{"compound": "Ru5TiSi4", "space_group": "P4/mmm", "method": "HSE06", "density of states within about 0.2 eV of the Fermi energy [states/eV per atom]": 0.087}